DFT results

Q: What does r²SCAN+U give for NiCo2(AsO4)2 (C2/m)?
A: The bulk modulus B0 is 155 GPa.

Q: What does r²SCAN+DMFT at 600 K with a fixed double counting give for Co2Ni3As2 (Ibam)?
A: The resistivity change with the assumed scattering rate scaled by 0.1 is 78 %.

Task: estimate the r2SCAN result for ordered RuGe0.75Si0.25 (R3) (treated as non-magnetic).
Answer: heat of formation -0.35 eV atom⁻¹

Task: estimate the r2SCAN result for Ba3LaV4O12 (Im-3m).
Answer: magnetic moment per atom 0.00 μ_B/atom

Q: What does r2SCAN give for TaFeB (P-62m)?
A: The magnetic moment per atom is 0.11 μ_B/atom.

Task: estimate the r2SCAN result for Cs7Cu3As2 (P-3m1).
Answer: cell volume per atom 63.2 Å³ per atom

Task: estimate the HSE06 result for MnF3 (R-3c).
Answer: calculated Eg^dir 1.17 eV

Task: estimate the r2SCAN result for RbIr2B2 (I4/mmm).
Answer: transparency bandwidth above the lowest plasmon energy 0.01 eV, bandwidth of hyperbolic dispersion 0.70 eV, chroma C* 11, L* 61, a* -4 and yellowness (b*) 10

Task: estimate the r²SCAN+U result for CoMn2O3 (Cmc21).
Answer: largest local moment 4.01 μ_B, μ_0M_s 0.00 T and energy of the lowest non-ferromagnetic order relative to the ferromagnetic state -121.1 meV per magnetic atom

Q: What does r²SCAN+U give for the (120) surface of orthoferrite SmFeO3 (Pnma)?
A: The E_surf is 1.51 J/m2.

Q: What does PBEsol give for Zr3B4Se (P-6m2)?
A: The heat of formation is -1.14 eV atom⁻¹.

Task: estimate the r2SCAN result for Cr4Ga (R-3m).
Answer: cell volume per atom 13.2 Å³ per atom

Q: What does r²SCAN, static, by perturbation theory give for Si2B3O6N (R32)?
A: The max. static d_eff (all polarizations parallel) is 2.90 pm/V and the powder average of the second-order non-linear coefficient d at zero frequency is 2.00 pm/V.

Task: estimate the r2SCAN result for the (100) surface of KTaSb2O6 (Pc).
Answer: E_surf 0.29 J/m2

Q: What does DD-r²SCANH with spin-orbit coupling give for BiVO4 (Pnc2)?
A: The calculated band-gap energy is 3.66 eV.

Task: estimate the r²SCAN with the gap of G₀W₀@r²SCAN, with independent particles result for Pb4Hf3TiO12 (Pm) (gap: G0W0, wavelength: 532, height: 106).
Answer: largest principal refractive index at 532 nm 2.38

Q: What does PBEsol give for Ti7Ta3C8 (Pm)?
A: The calculated band-gap energy is 0.00 eV.

Q: What does G₀W₀@r²SCAN give for Sr2PtAu (Fm-3m)?
A: The excited-electron lifetime at 2 eV from one-shot GW is 4.6 fs, the inelastic mean free path (IMFP) of 2 eV electrons from G₀W₀ is 2.9 nm, the inelastic mean free path (IMFP) of 5 eV electrons from G₀W₀ is 1.1 nm, the τh at 2 eV (G₀W₀) is 11.7 fs and the G0W0 hole inelastic mean free path at 2 eV is 3.2 nm.

Task: estimate the r2SCAN result for Ti2Nb2In (P4/nmm).
Answer: cell volume per atom 18.2 Å³ per atom

Q: What does Boltzmann equation in r²SCAN+U give for Cu2Ta3NbO11 (P21)?
A: The relative contribution of phonon coherences to the lattice thermal conductivity at room temperature (BTE, r2SCAN+U) is 34.57 %, the κ_lat anisotropy ratio (max/min) at room temperature from BTE calculations using r2SCAN with a Hubbard U correction is 1.35, the lowest directional κL at room temperature (r2SCAN+U, phonon BTE) is 1.62 W m-1 K-1, the mean fractional phonon linewidth ⟨Γ/ω⟩ at room temperature from r²SCAN+U is 3.2 % and the average lattice thermal conductivity at room temperature (r2SCAN+U) is 1.86 W m-1 K-1.

Q: What does r²SCAN+rVV10 give for NaCd2AlTe4 (Pmn21)?
A: The lowest optical phonon frequency at Γ is 26 cm⁻¹ and the maximum vibrational wavenumber is 328 cm⁻¹.

Q: What does rev-vdW-DF2 give for ordered PdTe0.25Se0.75 (R3m)?
A: The cell volume per atom is 20.9 Å³ per atom.

Q: What does r2SCAN give for NaLuO2 (R-3m)?
A: The bulk modulus B0 is 98 GPa.

Q: What does phonons alone in r²SCAN, at 300 K give for C49 ZrSi2 (spin-orbit: if heavy)?
A: The phonon-limited electrical resistivity at room temperature (r2SCAN, including any spin-orbit correction) is 17.05 uOhm cm and the electron mean free path λ at room temperature (r2SCAN, with any SOC correction) is 15.0 nm.